Simulation summary

Task: estimate the DFT-PBEsol result for SnSi3 [P3m1].
Answer: shear modulus (Hill average) 41.15 GPa, Young's modulus (Hill average) 104.1 GPa, elastic constant C11 128.9 GPa, elastic constant C12 53.13 GPa, elastic constant C13 32.81 GPa and elastic constant C33 168.1 GPa